Computed values

Q: What does transition-state theory on r2SCAN+rVV10 give for dicarbonyl(cyclopentadienyl)cobalt adsorbed on a full inhibitor layer of acetic acid (bound by AcOH + OH* → C2H3O2* + H2O; 3.4 per nm²) on amorphous SiO2 with 4.1 OH per nm² (1.45 nm² cell, gas at 10 Pa) (remark: not checked against measurements; one patch of a glass that a learned potential made; the slab has a lower form; with estimated vibrations)?
A: The common logarithm of the fraction of sites occupied by the intact molecule at equilibrium at 250 °C, disregarding reactions is -7.4.

Q: What does transition-state theory on optB88-vdW//r2SCAN+rVV10 give for SiCl4 adsorbed on a-HfO₂ with a surface OH coverage of 6.7 per nm² (1.19 nm² cell, gas at 10 Pa) (remark: not checked against measurements; one patch of a glass that a learned potential made)?
A: The common logarithm of the fraction of sites occupied by the intact molecule at equilibrium at 250 °C, disregarding reactions is -2.5.

Task: estimate the transition-state theory on rev-vdW-DF2//r2SCAN+rVV10 result for (cyclopentadienyl)tris(dimethylamido)hafnium adsorbed on a full inhibitor layer of thiophene (bound by thiophene → C4H3S* + ½ H2; 4.7 per nm²), less one molecule per cell, on clean Cu(111) (1.48 nm² cell, gas at 10 Pa) (remark: not checked against measurements; the inhibitors move aside, over an unknown barrier; with estimated vibrations).
Answer: common logarithm of the fraction of sites occupied by the intact molecule at equilibrium at 250 °C, disregarding reactions -10.2

Q: What does transition-state theory on optB88-vdW//r2SCAN+rVV10 give for HfCl4 adsorbed on a full inhibitor layer of FC6H4NH2 (bound by FC6H4NH2 → C6H5NF* + ½ H2; 2.7 per nm²), less one molecule per cell, on bare W(110) (1.48 nm² cell, gas at 10 Pa) (remark: not checked against measurements; with estimated vibrations)?
A: The common logarithm of the fraction of sites occupied by the intact molecule at equilibrium at 250 °C, disregarding reactions is 0.0.

Q: What does transition-state theory on optB88-vdW//r2SCAN+rVV10 give for MoO2Cl2 adsorbed on a full inhibitor layer of 1,2-ethanedithiol (bound by ethanedithiol → C2H5S2* + ½ H2; 3.4 per nm²) on bare TiN(100) slab (1.78 nm² cell, gas at 10 Pa) (remark: not checked against measurements; the inhibitors move aside, over an unknown barrier; the reference layer relaxed to a lower form; with estimated vibrations)?
A: The common logarithm of the fraction of sites occupied by the intact molecule at equilibrium at 400 °C, disregarding reactions is -0.9.